- InAs (space group F-43m), coherent twin boundary on (111), a rotation twin, repeated every 36 Å: r2SCAN (remark: not checked against measurements; a shift away from the gap comes only from the repetition) theoretical band gap narrowing -0.004 eV, valence band edge relative to the perfect crystal's 0.005 eV, conduction band edge relative to the perfect crystal's 0.009 eV
- the gas-phase dissociative ionization e⁻ + MoBr(CO)4 → Mo(CO)4 + Br⁺ + 2 e⁻: r²SCAN-D4//ωB97X-D3(BJ) (remark: not checked against measurements) thermochemical threshold energy at 0 K 14.40 eV
- gaseous V(SH)4, name: tetrakis(sulfanyl)vanadium: CCSD(T)//ωB97X-D3(BJ) (remark: not checked against measurements; a large triples correction) vertical ionization energy 8.21 eV, adiabatic ionization energy 7.89 eV, vertical electron affinity 2.25 eV, adiabatic electron affinity 2.72 eV, anion vertical detachment energy 3.12 eV
- the aqueous equilibrium [Ce(HSO4)(H2O)7]²⁺ ⇌ [Ce(SO4)(H2O)7]⁺ + H⁺, ligand, in any protonation state: sulfate: LC-ωPBE-D3(BJ)/SMD//B3LYP-D4 with no outer waters and a literature proton hydration energy (remark: the same calculation in ωB97M-V/SMD missed its lab check; the method's mean absolute error on like measurements is 4.1 log units) pKa at 25 °C -1.9
- the reaction CCHCHCHCHC* → 2 CHCHC* on Ru(10-15): optB88-vdW//rev-vdW-DF2 (remark: the same calculation in rev-vdW-DF2 missed its lab check) activation barrier from the adsorbed reactant 0.74 eV
- one K atom on free-standing monolayer 1H-MoS2 with two S vacancies, one in each face and as close as they can be: HSE06+rVV10 on r²SCAN+rVV10 geometries (remark: the same calculation in r2SCAN+rVV10 missed its lab check) binding energy (at its deepest site, against the free atom, positive if bound) 3.03 eV, energy relative to the free atom (at the transition state for passing through) 4.21 eV, energy relative to an adatom on the pristine sheet (at its deepest site) -1.11 eV, energy relative to an adatom on the pristine sheet (at the transition state for passing through) 6.12 eV
- F atom elimination from TiF3(NH2) upon gas-phase electron capture to leave the TiF2(NH2)⁻ anion: ωB97M-V//ωB97X-D3(BJ) (remark: not checked against measurements; a ground state's spin is unsure; spin-contaminated) thermochemical threshold energy at 0 K 5.10 eV
- amorphous In-Ga-Zn-O (In:Ga:Zn = 5:1:6), In atom (bonded to 5 O and 1 H; to 6 O without the defect; 2.25 Å from the defect) at an O vacancy holding one H (charge +1; as H on metal; the missing O was bonded to 4 In; nearest metals In at 1.9 Å, In at 2.3 Å, In at 2.3 Å, In at 2.4 Å and In at 3.8 Å): r2SCAN (remark: not checked against measurements; a learned potential made the glass; without the cell's charged background, about 0.2 eV higher per unit of positive charge; with the core hole its sign may differ) initial-state In 1s binding-energy shift (relative to its element's mean in the defect-free film) 0.92 eV, initial-state In 1s binding-energy shift (relative to the same atom without the defect) 0.46 eV
- polar Pca2₁ HfO2 with anion-site N at 6.25% and charge-compensating O vacancies at 3.12% of the O sites, stress-free, Hf32O58N4 cell, uniform polarization reversal with the polar and spacer layers swapping roles: HSE06 on r²SCAN+rVV10 geometries theoretical band gap (at the transition state) 4.6 eV
- amorphous HfO2 surface with an OH density of 6.7 nm⁻², MoO2Cl2 adsorbed on a full inhibitor layer of 3-hexyne (bound by hexyne + H* → C6H11*; 2.5 per nm²), 1.19 nm² cell: rev-vdW-DF2//r²SCAN+rVV10 (remark: not checked against measurements; one patch of a glass that a learned potential made) molecular adsorption energy (negative if bound) -0.32 eV
- amorphous In-Ga-Zn-O (In:Ga:Zn = 5:1:3), O atom (bonded to 3 In and 1 Ga; 3.04 Å from the defect) at interstitial H (charge -1; as a hydroxyl; nearest metals Zn at 2.4 Å, In at 2.6 Å, In at 2.7 Å, In at 2.7 Å and In at 2.8 Å): r2SCAN (remark: such values missed their lab check; a learned potential made the glass; it may ionize in a larger cell; metals trap two of the electrons, and in HSE06 such forms are almost never as stable as charge +1; the sign means little, as η is near 1) quadrupole coupling C_Q of ¹⁷O -1.62 MHz, field-gradient asymmetry η 0.94
- amorphous In-Ga-Zn-O (In:Ga:Zn = 2:1:1), O atom (bonded to 3 In; 2.94 Å from the defect) at an O vacancy holding two H (charge +2; as one H on metal and a hydroxyl; the missing O was bonded to 3 In; nearest metals In at 1.9 Å, In at 2.1 Å, In at 2.3 Å, In at 3.1 Å and Ga at 3.3 Å): r2SCAN (remark: not checked against measurements; a learned potential made the glass; without the cell's charged background, about 0.2 eV higher per unit of positive charge; with the core hole its sign may differ) initial-state O 1s binding-energy shift (relative to its element's mean in the defect-free film) -0.23 eV, initial-state O 1s binding-energy shift (relative to the same atom without the defect) -0.07 eV
- dissociative electron attachment to gas-phase AsS producing As⁻ and S: CCSD(T)//ωB97X-D3(BJ) (remark: not checked against measurements) thermochemical threshold energy at 0 K 3.11 eV
- Ru at the Cu/β-Si3N4 coincidence phase boundary, (111) plane of Cu against (0001) plane of β-Si3N4, substituting on the most open Cu site, one solute atom per 0.50 nm², matched at 9:1 surface cells, rotated by 0°, Si3N4 strained by -0.3% and -0.3%: r2SCAN (remark: not checked against measurements; an idealized interface, with no sites tried inside the Si3N4) segregation energy from a substitutional site in bulk Cu (negative if bound) 0.37 eV
- CrB-type AlHf, (010) top surface, current in that plane and perpendicular to [100], single crystal with fully diffuse surfaces: r²SCAN + a Boltzmann size-effect model (remark: not checked against measurements; its bulk resistivity comes from a calculation that missed its lab check) thin-film resistivity at 295 K (5 nm thick) 48.8 μΩ cm, thin-film resistivity at 295 K (10 nm thick) 42.9 μΩ cm, thin-film resistivity at 295 K (20 nm thick) 39.7 μΩ cm
- GaInO4Zn (space group P2/m, No. 10), defect pair of Si substituting for Ga and an In vacancy, Ga and Zn ordered in rows, charge -2, C1 symmetry, local vibrational mode: the 4th highest of 4, mainly a stretch of O-Si: r2SCAN share of the mode's kinetic energy (on an O 1.68 Å from the defect's Si) 0.53, share of the mode's kinetic energy (on an O 1.66 Å from the defect's Si) 0.18, share of the mode's kinetic energy (on the defect's Si) 0.14, share of the mode's kinetic energy (on an O 1.64 Å from the defect's Si) 0.09